Simulation summary

Calculations on the S–vacancy complex in tungsten (W) (Im-3m) (S next to 9 W, including the vacancy's formation, S taken from S2 gas) with RPBE on rescaled r2SCAN geometries (remark: not checked against measurements) yield a solution energy (without zero-point energy) of 2.02 eV and a solution energy (with zero-point energy from r2SCAN) of 2.03 eV. With PBEsol on r2SCAN geometries, we obtain for an Cu atom dissolved interstitially in amorphous Ta3N5 (charge +1, Fermi level at mid-gap, mean over cells' lowest sites) (remark: not checked against measurements; a learned potential made the glass) a solution energy (against bulk Cu) of -0.51 eV and a solution energy (against a free Cu atom) of -4.59 eV. Calculations on a gold-on-nitrogen substitution in hafnium nitride (HfN) (Fm-3m) with RPBE on r2SCAN geometries (remark: not checked against measurements) yield a solution energy (against bulk Au and N2) of 7.02 eV. With optB86b-vdW on r2SCAN geometries, we obtain for a magnesium-on-titanium substitution in titanium trialuminide (TiAl3) (I4/mmm) (rich limits set by the pure elements or spontaneous vacancies, ignoring other compounds) (remark: not checked against measurements) a solution energy (Ti-rich, Mg from bulk Mg) of 2.01 eV and a solution energy (Al-rich, Mg from bulk Mg) of 0.39 eV. With RPBE, we obtain for interstitial C in Ni (Fm-3m) (ferromagnetic, most stable site, C next to 6 Ni, C taken from diamond) (remark: this method missed its lab check on heats of solution) a solution energy (without zero-point energy) of 0.62 eV. With PBEsol on r2SCAN geometries, we obtain for an Al atom dissolved interstitially in amorphous Ta40W35Si25 (relaxed from the largest voids, mean over sites) (remark: not checked against measurements; a learned potential made the glass; the glass settled further at some sites) a solution energy (against bulk Al) of 0.55 eV. With r²SCAN, we obtain for a titanium-on-tantalum substitution in tantalum nitride (TaN) (P-6m2) (remark: not checked against measurements) a solution energy (against bulk Ti and bulk Ta) of -0.75 eV. With PBEsol on r2SCAN geometries, we obtain for a silver-on-aluminum substitution in nickel monoaluminide (NiAl) (Pm-3m) (rich limits set by the pure elements or spontaneous vacancies, ignoring other compounds) (remark: not checked against measurements) a solution energy (Ni-rich, Ag from bulk Ag) of 0.35 eV and a solution energy (Al-rich, Ag from bulk Ag) of 1.47 eV. With PBEsol on rescaled r2SCAN geometries, we obtain for the P–vacancy complex in ruthenium (Ru) (P6_3/mmc) (P next to 12 Ru, including the vacancy's formation, P taken from P2 gas) (remark: not checked against measurements) a solution energy (without zero-point energy) of -1.00 eV and a solution energy (with zero-point energy from r2SCAN) of -1.00 eV. Calculations on one NH3 molecule in methyl-terminated OSG (SiCOH) with Me/Si ≈ 0.33 (Si30C10O55H30 cell) (at one cell's lowest site, centred 2.8 Å from the nearest atom of the undisturbed glass, closest contact H to O 2.44 Å) with rev-vdW-DF2 on r2SCAN+rVV10 geometries (remark: not checked against measurements; the glass is a bond-switching model) yield a solution energy (from the free gas, negative if bound) of -0.41 eV. With r2SCAN+rVV10, we obtain for one Cl2 molecule in amorphous SiO2 of low density (at one cell's lowest site, centred 3.26 Å from the nearest atom of the undisturbed glass, closest contact Cl to O 2.95 Å) (remark: not checked against measurements; the glass is a bond-switching model) a solution energy (from the free gas, negative if bound) of -0.51 eV and a zero-point correction to the solution energy of 0.02 eV. Calculations on a lanthanum-on-titanium substitution in titanium disilicide (TiSi2) (Fddd) with PBEsol on r2SCAN geometries (remark: not checked against measurements) yield a solution energy (against bulk La and bulk Ti) of 4.58 eV. Calculations on an Ru atom dissolved interstitially in amorphous InGaZnO4 (charge +4, Fermi level at mid-gap, mean over cells' lowest sites) with r2SCAN+rVV10 on r2SCAN geometries (remark: not checked against measurements; a learned potential made the glass) yield a solution energy (against bulk Ru) of -0.91 eV and a solution energy (against a free Ru atom) of -7.58 eV. Calculations on an Co atom dissolved interstitially in amorphous Si2N2O (charge 0, mean over cells' lowest sites) with r2SCAN+rVV10 on r2SCAN geometries (remark: not checked against measurements; a learned potential made the glass; the guest binds to a flaw of the glass in some cells; the glass settled further in some cells) yield a solution energy (against bulk Co) of 1.67 eV and a solution energy (against a free Co atom) of -3.23 eV. Calculations on an oxygen interstitial in copper dialuminide (CuAl2) (I4/mcm) (most stable site, O next to 4 Al, O taken from O2 gas) with RPBE on rescaled r2SCAN geometries (remark: not checked against measurements) yield a solution energy (without zero-point energy) of -3.27 eV and a solution energy (with zero-point energy from r2SCAN) of -3.23 eV. With r2SCAN+rVV10, we obtain for one CO molecule in borophosphosilicate glass (Si28B6P4O75, B:P:Si = 3:2:14) (at one cell's lowest site, centred 3.03 Å from the nearest atom of the undisturbed glass, closest contact O to O 2.83 Å) (remark: not checked against measurements; the glass is a bond-switching model) a solution energy (from the free gas, negative if bound) of -0.33 eV and a zero-point correction to the solution energy of 0.04 eV. Calculations on an Li atom dissolved interstitially in amorphous Ga2O3 (charge +1, Fermi level at mid-gap, mean over cells' lowest sites) with PBEsol on r2SCAN geometries (remark: not checked against measurements; a learned potential made the glass) yield a solution energy (against bulk Li) of -3.45 eV and a solution energy (against a free Li atom) of -5.13 eV. Calculations on a fluorine interstitial in dititanium nitride (Ti2N) (P4_2/mnm) (most stable site, F next to 6 Ti and 2 N, F taken from HF with release of H2) with RPBE on rescaled r2SCAN geometries (remark: not checked against measurements) yield a solution energy (without zero-point energy) of 0.65 eV and a solution energy (with zero-point energy from r2SCAN) of 0.59 eV. With r²SCAN, we obtain for an V atom dissolved interstitially in amorphous SiO2 (charge 0, mean over cells' lowest sites) (remark: not checked against measurements; a learned potential made the glass) a solution energy (against bulk V) of 2.64 eV and a solution energy (against a free V atom) of -2.01 eV. Calculations on an extra Ga atom in amorphous sp²-bonded BN (charge +3, Fermi level at mid-gap, mean over cells' lowest sites) with r2SCAN+rVV10 on r2SCAN geometries (remark: not checked against measurements; the glass is a bond-switching model; the glass settled further in some cells; charge or spin leaves the guest in some cells; an electronic state is unsure) yield a solution energy (against bulk Ga) of 3.84 eV and a solution energy (against a free Ga atom) of 0.81 eV. With DD-PBE0 on r2SCAN geometries, we obtain for an Cd atom dissolved interstitially in amorphous SiO2 (charge +1, Fermi level at mid-gap, mean over cells' lowest sites) (remark: not checked against measurements; a learned potential made the glass) a solution energy (against a free Cd atom) of 0.19 eV. Calculations on an interstitial Ga atom in fluorinated silicate glass (SiOF) containing 7% F (charge +3, Fermi level at mid-gap, mean over cells' lowest sites) with HSE06 on r2SCAN geometries (remark: not checked against measurements; the glass is a bond-switching model) yield a solution energy (against a free Ga atom) of 4.14 eV. With r²SCAN, we obtain for interstitial O in TiN (Fm-3m) (most stable site, O next to 4 Ti and 4 N, O taken from H2O with release of H2) (remark: not checked against measurements) a solution energy (without zero-point energy) of 4.47 eV and a solution energy (with zero-point energy) of 4.29 eV. Calculations on Mg interstitial in amorphous SiBCN with an H content of 8% (charge 0, mean over cells' lowest sites) with HSE06 on r2SCAN geometries (remark: not checked against measurements; the glass is a bond-switching model; the guest binds to a flaw of the glass in some cells) yield a solution energy (against a free Mg atom) of -4.48 eV. Calculations on an Sc atom dissolved interstitially in amorphous Si3N4 (charge +1, Fermi level at mid-gap, mean over cells' lowest sites) with HSE06 on r2SCAN geometries (remark: not checked against measurements; a learned potential made the glass; the guest binds to a flaw of the glass in some cells; the glass settled further in some cells) yield a solution energy (against a free Sc atom) of -5.69 eV. Calculations on substitutional lithium in copper (Cu) (Fm-3m) with RPBE on r2SCAN geometries (remark: not checked against measurements) yield a solution energy (against bulk Li) of -0.18 eV. With r2SCAN+rVV10 on rescaled r2SCAN geometries, we obtain for interstitial S in Rh (Fm-3m) (most stable site, S next to 6 Rh, S taken from H2S with release of H2) (remark: not checked against measurements) a solution energy (without zero-point energy) of 2.05 eV and a solution energy (with zero-point energy from r2SCAN) of 2.00 eV. With PBEsol on r2SCAN geometries, we obtain for a nickel-on-tantalum substitution in Ta4N3 (I4/mmm) (an ordered alloy, the lowest of the inequivalent sites, rich limits set by the pure elements or spontaneous vacancies, ignoring other compounds) (remark: not checked against measurements) a solution energy (Ta-rich, Ni from bulk Ni) of 1.54 eV and a solution energy (N-rich, Ni from bulk Ni) of 0.54 eV. With r2SCAN+rVV10 on r2SCAN geometries, we obtain for an Sn atom dissolved interstitially in amorphous Al2O3 (charge +1, Fermi level at mid-gap, mean over cells' lowest sites) (remark: not checked against measurements; a learned potential made the glass) a solution energy (against bulk Sn) of 2.18 eV and a solution energy (against a free Sn atom) of -1.21 eV. Calculations on an extra Ru atom in amorphous Ta3N5 (charge +4, Fermi level at mid-gap, mean over cells' lowest sites) with DD-PBE0 on r2SCAN geometries (remark: not checked against measurements; a learned potential made the glass; the glass settled further in some cells) yield a solution energy (against a free Ru atom) of -5.96 eV. With RPBE on r2SCAN geometries, we obtain for a copper-on-silicon substitution in molybdenum disilicide (MoSi2) (I4/mmm) (rich limits set by the pure elements or spontaneous vacancies, ignoring other compounds) (remark: not checked against measurements; may not be converged with the cell's size) a solution energy (Mo-rich, Cu from bulk Cu) of 0.62 eV and a solution energy (Si-rich, Cu from bulk Cu) of 1.31 eV. Calculations on a platinum-on-aluminum substitution in ruthenium aluminide (RuAl) (Pm-3m) (rich limits set by the pure elements or spontaneous vacancies, ignoring other compounds) with r²SCAN (remark: not checked against measurements) yield a solution energy (Ru-rich, Pt from bulk Pt) of 0.49 eV and a solution energy (Al-rich, Pt from bulk Pt) of 1.91 eV.